Simulation summary

crystal & case & theory & remark & core-level Mo 3d5/2 binding energy (from the Fermi level, calibrated to one measured line) [eV] & core-level Mo 3d5/2 binding-energy shift (relative to the substrate's own line) [eV] \\
\hline
bare Mo(110) slab & surface Mo atom (bonded to H and 10 Mo, and to Si of the adsorbate; 0.1 Å above the adsorbate-free surface's top heavy atom; one of 2 alike) beside reacted SiH3(NEt2) (split into C4H11NSi (on Mo) and 2 × H (on Mo)), adsorbed at an areal density of 0.89/nm² & RPBE ΔSCF on r²SCAN+rVV10 geometries & its lab check passed, but had no case like this; other products may be lower & 227.66 & -0.24 \\